First-principles data

Crystal; System; Functional; Remark; Result
isolated Sb⁰–Sb⁰ atom pair; lowest-energy state found, with respect to the isolated atoms; scalar-relativistic ωB97M-V; not checked against measurements; interaction energy (2.4 Å apart) -2.482 eV
free pair of neutral yttrium and xenon atoms; lowest-energy state found, with respect to the isolated atoms; scalar-relativistic ωB97M-V; not checked against measurements; "interaction energy (2.4 Å apart) 2.516 eV; interaction energy (2.6 Å apart) 1.294 eV; interaction energy (2.8 Å apart) 0.683 eV; interaction energy (3 Å apart) 0.376 eV; interaction energy (3.25 Å apart) 0.187 eV; interaction energy (3.5 Å apart) 0.089 eV"
free pair of neutral nitrogen and iodine atoms; lowest-energy state found, with respect to the isolated atoms; scalar-relativistic MP2; not checked against measurements; "interaction energy (1.3 Å apart) 13.50 eV; interaction energy (1.4 Å apart) 6.756 eV; interaction energy (1.5 Å apart) 2.747 eV; interaction energy (1.6 Å apart) 0.451 eV; interaction energy (1.8 Å apart) -1.414 eV; interaction energy (2 Å apart) -1.611 eV"
an isolated pair of neutral Cr and Ta atoms; lowest electronic state found, relative to the separate atoms; scalar-relativistic r2SCAN; not checked against measurements; "interaction energy (0.7 Å apart) 649.3 eV; interaction energy (0.8 Å apart) 362.1 eV; interaction energy (0.9 Å apart) 205.9 eV"
an isolated pair of neutral Zr and Cd atoms; lowest electronic state found, relative to the separate atoms; scalar-relativistic ωB97M-V; not checked against measurements; "interaction energy (1.3 Å apart) 62.08 eV; interaction energy (1.4 Å apart) 42.35 eV; interaction energy (1.5 Å apart) 29.25 eV; interaction energy (1.6 Å apart) 20.46 eV; interaction energy (1.8 Å apart) 9.976 eV; interaction energy (2 Å apart) 4.801 eV"
an isolated pair of neutral Ni and Sb atoms; lowest electronic state found, relative to the separate atoms; scalar-relativistic Hartree-Fock; not checked against measurements; "interaction energy (0.7 Å apart) 666.3 eV; interaction energy (0.8 Å apart) 410.2 eV; interaction energy (0.9 Å apart) 260.5 eV; interaction energy (1 Å apart) 166.3 eV; interaction energy (1.1 Å apart) 104.7 eV; interaction energy (1.2 Å apart) 67.39 eV"
an isolated pair of neutral Co and Nb atoms; lowest electronic state found, relative to the separate atoms; scalar-relativistic ωB97M-V; not checked against measurements; "interaction energy (0.25 Å apart) 11207.4 eV; interaction energy (0.3 Å apart) 7263.5 eV; interaction energy (0.35 Å apart) 4845.7 eV; interaction energy (0.4 Å apart) 3377.0 eV; interaction energy (0.45 Å apart) 2410.8 eV; interaction energy (0.5 Å apart) 1758.7 eV"
an isolated pair of neutral Sr and Sn atoms; lowest electronic state found, relative to the separate atoms; scalar-relativistic Hartree-Fock; not checked against measurements; "interaction energy (1.3 Å apart) 76.81 eV; interaction energy (1.4 Å apart) 54.23 eV; interaction energy (1.5 Å apart) 38.54 eV; interaction energy (1.6 Å apart) 27.60 eV; interaction energy (1.8 Å apart) 14.62 eV; interaction energy (2 Å apart) 8.012 eV"
free pair of neutral titanium and niobium atoms; lowest-energy state found, with respect to the isolated atoms; scalar-relativistic r2SCAN; not checked against measurements; "interaction energy (0.6 Å apart) 879.2 eV; interaction energy (0.7 Å apart) 520.5 eV; interaction energy (0.8 Å apart) 303.2 eV"
isolated Au⁰–Au⁰ atom pair; lowest-energy state found, with respect to the isolated atoms; scalar-relativistic LDA; not checked against measurements; "interaction energy (0.45 Å apart) 8132.4 eV; interaction energy (0.5 Å apart) 5636.8 eV; interaction energy (0.6 Å apart) 2924.6 eV; interaction energy (0.7 Å apart) 1634.5 eV; interaction energy (0.8 Å apart) 952.5 eV; interaction energy (0.9 Å apart) 573.7 eV"
free pair of neutral gallium and indium atoms; lowest-energy state found, with respect to the isolated atoms; scalar-relativistic PBE0; not checked against measurements; "interaction energy (0.3 Å apart) 9349.3 eV; interaction energy (0.35 Å apart) 6262.9 eV; interaction energy (0.4 Å apart) 4398.1 eV; interaction energy (0.45 Å apart) 3145.0 eV; interaction energy (0.5 Å apart) 2235.5 eV; interaction energy (0.6 Å apart) 1204.8 eV"
free pair of neutral manganese and krypton atoms; lowest-energy state found, with respect to the isolated atoms; scalar-relativistic ωB97M-V; not checked against measurements; "interaction energy (0.6 Å apart) 845.7 eV; interaction energy (0.7 Å apart) 504.6 eV; interaction energy (0.8 Å apart) 306.5 eV; interaction energy (0.9 Å apart) 188.7 eV; interaction energy (1 Å apart) 120.4 eV; interaction energy (1.1 Å apart) 78.49 eV"
free pair of neutral boron and tungsten atoms; lowest-energy state found, with respect to the isolated atoms; scalar-relativistic Hartree-Fock; not checked against measurements; "interaction energy (0.45 Å apart) 795.8 eV; interaction energy (0.5 Å apart) 580.8 eV; interaction energy (0.6 Å apart) 327.5 eV"
free pair of neutral nitrogen and lutetium atoms; lowest-energy state found, with respect to the isolated atoms; scalar-relativistic MP2; not checked against measurements; interaction energy (1.6 Å apart) -2.628 eV
free pair of neutral chlorine and scandium atoms; lowest-energy state found, with respect to the isolated atoms; scalar-relativistic r2SCAN; not checked against measurements; "interaction energy (0.45 Å apart) 1074.4 eV; interaction energy (0.5 Å apart) 808.4 eV; interaction energy (0.6 Å apart) 488.0 eV; interaction energy (0.7 Å apart) 314.1 eV; interaction energy (0.8 Å apart) 198.0 eV; interaction energy (0.9 Å apart) 122.7 eV"
an isolated pair of neutral Zn and Os atoms; lowest electronic state found, relative to the separate atoms; scalar-relativistic r2SCAN; "not checked against measurements; lacks spin-orbit coupling, which matters here"; "interaction energy (1 Å apart) 163.8 eV; interaction energy (1.1 Å apart) 102.1 eV; interaction energy (1.2 Å apart) 64.41 eV; interaction energy (1.3 Å apart) 41.23 eV; interaction energy (1.4 Å apart) 26.49 eV; interaction energy (1.5 Å apart) 16.74 eV"
an isolated pair of neutral Tc and Sb atoms; lowest electronic state found, relative to the separate atoms; scalar-relativistic Hartree-Fock; not checked against measurements; "interaction energy (0.35 Å apart) 8549.6 eV; interaction energy (0.4 Å apart) 5878.7 eV; interaction energy (0.45 Å apart) 4230.3 eV; interaction energy (0.5 Å apart) 3145.1 eV; interaction energy (0.6 Å apart) 1810.9 eV; interaction energy (0.7 Å apart) 1044.6 eV"
an isolated pair of neutral Mg and Y atoms; lowest electronic state found, relative to the separate atoms; scalar-relativistic ωB97M-V; not checked against measurements; "interaction energy (1.8 Å apart) 7.152 eV; interaction energy (2 Å apart) 4.159 eV; interaction energy (2.2 Å apart) 2.421 eV; interaction energy (2.4 Å apart) 1.423 eV; interaction energy (2.6 Å apart) 0.836 eV; interaction energy (2.8 Å apart) 0.365 eV"
isolated Cu⁰–Cu⁰ atom pair; lowest-energy state found, with respect to the isolated atoms; scalar-relativistic Hartree-Fock; not checked against measurements; "interaction energy (1.2 Å apart) 35.05 eV; interaction energy (1.3 Å apart) 22.46 eV; interaction energy (1.4 Å apart) 14.16 eV; interaction energy (1.5 Å apart) 8.856 eV; interaction energy (1.6 Å apart) 5.501 eV; interaction energy (1.8 Å apart) 1.991 eV"
an isolated pair of neutral C and Co atoms; lowest electronic state found, relative to the separate atoms; scalar-relativistic MP2; not checked against measurements; "interaction energy (0.35 Å apart) 918.0 eV; interaction energy (0.4 Å apart) 656.6 eV; interaction energy (0.45 Å apart) 475.7 eV; interaction energy (0.5 Å apart) 344.5 eV; interaction energy (0.6 Å apart) 177.1 eV; interaction energy (0.7 Å apart) 90.16 eV"
free pair of neutral beryllium and nickel atoms; lowest-energy state found, with respect to the isolated atoms; scalar-relativistic LDA; not checked against measurements; "interaction energy (0.35 Å apart) 632.6 eV; interaction energy (0.4 Å apart) 448.2 eV; interaction energy (0.45 Å apart) 327.1 eV; interaction energy (0.5 Å apart) 242.3 eV; interaction energy (0.6 Å apart) 133.7 eV; interaction energy (0.7 Å apart) 73.54 eV"
an isolated pair of neutral O and Y atoms; lowest electronic state found, relative to the separate atoms; scalar-relativistic Hartree-Fock; not checked against measurements; "interaction energy (0.45 Å apart) 888.1 eV; interaction energy (0.5 Å apart) 662.5 eV; interaction energy (0.6 Å apart) 385.1 eV; interaction energy (0.7 Å apart) 224.2 eV; interaction energy (0.8 Å apart) 128.6 eV; interaction energy (0.9 Å apart) 72.92 eV"
free pair of neutral potassium and xenon atoms; lowest-energy state found, with respect to the isolated atoms; scalar-relativistic ωB97M-V; not checked against measurements; "interaction energy (1.2 Å apart) 98.47 eV; interaction energy (1.3 Å apart) 70.67 eV; interaction energy (1.4 Å apart) 52.10 eV; interaction energy (1.5 Å apart) 38.53 eV; interaction energy (1.6 Å apart) 28.80 eV; interaction energy (1.8 Å apart) 16.13 eV"
free pair of neutral fluorine and tellurium atoms; lowest-energy state found, with respect to the isolated atoms; scalar-relativistic LDA; not checked against measurements; "interaction energy (0.5 Å apart) 916.9 eV; interaction energy (0.6 Å apart) 516.1 eV; interaction energy (0.7 Å apart) 309.5 eV; interaction energy (0.8 Å apart) 193.7 eV; interaction energy (0.9 Å apart) 120.9 eV; interaction energy (1 Å apart) 71.98 eV"